Simulation summary

[vdW-DF-cx] C4Nb5Mo3 in Cm (remark: doubtful: it includes the strain energy of another functional's geometry): ΔH_mix relative to CMo2 (P-3m1) and CNb2 (P-3m1) = -28.32 meV atom⁻¹